* NaZr$_{3}$O$_{6}$ (sodium zirconium oxide) (Cm): SevenNet-l3i5 (machine-learned potential) (remark: without LO-TO splitting) highest phonon wavenumber at q = 0 (without LO–TO splitting) 514 cm⁻¹
* chalcopyrite MgSiP2 (I-42d): HSE06 hybrid DFT computed band-gap energy 2.01 eV [experiment: band gap = 2.03 eV (chalcopyrite, 298 K, pseudodirect, E perpendicular to c, photoconductivity)]
* Ti3VO8 (Immm): r2SCAN meta-GGA average volume per atom 10.2 Å³ per atom
* intermetallic TaZnAl$_{2}$ (I$\bar{4}$m2): SevenNet-l3i5 (machine-learned potential) (remark: without LO-TO splitting) highest phonon wavenumber at q = 0 (without LO–TO splitting) 331 cm⁻¹
* intermetallic CrMnRh$_{4}$Al$_{2}$ (P4/mmm): r2SCAN meta-GGA average volume per atom 13.5 Å³ per atom
* Ca$_{3}$V$_{2}$O$_{6}$ (calcium vanadium oxide) (R$\bar{3}$c): MACE-MPA-0 (machine-learned potential) (remark: without LO-TO splitting) highest phonon wavenumber at q = 0 (without LO–TO splitting) 584 cm⁻¹
* C$_{6}$H$_{5}$FN$_{2}$ (P$\bar{1}$), at 4.5 GPa: rVV10 (remark: doubtful: this method may have relaxed the cell to another structure than the given one) harmonic average of the effective mass of holes over crystal directions 3.400 mₑ
* TiZr3S4Se4 (P3m1): vdW-DF-cx (remark: doubtful: the gap is so narrow that the bands may be inverted) m$_{e}$* 0.54 mₑ
* dibarium germanate (Ba$_{2}$GeO$_{4}$) (Ama2): HLE16 m$_{e}$* 0.63 mₑ
* intermetallic FePd$_{2}$PtNi$_{4}$ (Pmmm), on the lattice of FeCo2PtNi4: r2SCAN meta-GGA magnetic moment 0.86 μ_B/atom
* Hf$_{2}$BAs (Cmcm): r2SCAN meta-GGA volumetric mass density 11.28 g/cm3, average distance from each atom to its closest neighbor 2.479 angstrom, lattice parameter a 3.640 angstrom, b lattice parameter 20.78 angstrom, lattice constant c 3.447 angstrom, average Hf-site bond length (first coordination sphere) 2.660 angstrom
* silicon(IV) selenide (SiSe$_{2}$) (Ibam), +1.5% uniaxial strain along [100], other dimensions held: DFT-LDA harmonic average of the effective mass of holes over crystal directions 1.525 mₑ
* K$_{4}$F$_{3}$Br (Pmmm): r2SCAN meta-GGA (remark: doubtful) harmonic average of the effective mass of holes over crystal directions 1.506 mₑ
* LuTaN$_{2}$O (P4mm), at 10 GPa: HSE06 hybrid DFT single-crystal elastic constant C13 142.3 GPa, single-crystal elastic constant C33 201.4 GPa, single-crystal elastic constant C44 19.86 GPa, isotropic Poisson ratio (VRH) 0.373
* intermetallic FePd$_{2}$Ga (P4/mmm): HSE06 hybrid DFT computed band-gap energy 0.00 eV
* NaCP (Cm), at 0.5 GPa: DFT-LDA m$_{e}$* 0.44 mₑ
* gallium monoselenide (GaSe) (I4/mmm): r²SCAN+D3(BJ) enthalpy of formation -0.45 eV atom⁻¹ [experiment: GaSe (phase not stated): formation enthalpy = -145 kJ/mol (single crystal, 298.15 K, combustion and synthesis calorimetry)]
* YAgSi (yttrium silver silicide) (P6$_{3}$/mmc): OFR2 enthalpy of formation -0.59 eV atom⁻¹
* Bi$_{3}$SbSeTe$_{5}$ (R3m), at 0.5 GPa: r²SCAN+D3(BJ) average volume per atom 32.8 Å³ per atom
* Y$_{6}$Ga$_{2}$CN (P4/mmm): DFT (PBEsol) D(E) averaged from about 0.2 eV below to about 0.2 eV above E$_{F}$ 0.307 states/eV per atom
* intermetallic Ti$_{2}$CoAg (I4/mmm): r2SCAN meta-GGA (remark: doubtful) average volume per atom 15.4 Å³ per atom
* MgGe$_{3}$S$_{2}$Se$_{2}$ (R$\bar{3}$m): r²SCAN+rVV10 (remark: doubtful: it includes the strain energy of another functional's geometry) enthalpy of formation -0.53 eV atom⁻¹
* C6H18Cr2N12 (R-3): SOGGA11 magnetic moment 0.16 μ_B/atom
* Ba$_{2}$CoLiN (barium cobalt lithium nitride) (P4/mmm): DFT (PBEsol) bulk modulus B$_{0}$ 51 GPa
* BNH2 (P43212), at 2 GPa: LMBJ harmonic average of the effective mass of holes over crystal directions 4.828 mₑ
* Ca$_{2}$ScNbO$_{6}$ (calcium scandium niobium oxide) (Fm$\bar{3}$m): MS-PBEl harmonic average of the effective mass of holes over crystal directions 1.331 mₑ
* CuAl2-type AgIn$_{2}$, +1% uniaxial strain along [110]: HSE06 hybrid DFT computed band-gap energy 0.00 eV [experiment: unstrained AgIn2 (C16, I4/mcm): band gap = 0 eV (a metal, no gap)]
* HfPtCuIn (P4/nmm): r2SCAN meta-GGA D(E) averaged from about 0.4 eV below to about 0.4 eV above E$_{F}$ 0.294 states/eV per atom
* intermetallic Ba$_{6}$NiMn (P$\bar{3}$1c): PET-OMat-S (machine-learned potential) (remark: not the ground state) single-crystal elastic constant C44 8.47 GPa, isotropic Poisson ratio (VRH) 0.197, polycrystalline longitudinal sound velocity 2.424 km s⁻¹, polycrystalline transverse sound velocity 1.489 km s⁻¹, elastic Debye temperature θ$_{D}$ 132.8 K
* intermetallic Nb$_{2}$V$_{3}$Mo (R$\bar{3}$m), on the lattice of Nb2Cr3Mo: DFT (PBEsol) D(E) averaged from about 0.2 eV below to about 0.2 eV above E$_{F}$ 0.758 states/eV per atom
* Rb$_{4}$KNaLi$_{2}$Te$_{4}$ (I$\bar{4}$2m): TPSSh computed E$_{g}$^dir 2.899 eV
* In$_{2}$BSbAs$_{2}$ (Imm2), +1% uniaxial strain along [100], other dimensions held: DFT-LDA D(E) averaged from about 0.2 eV below to about 0.2 eV above E$_{F}$ 0.121 states/eV per atom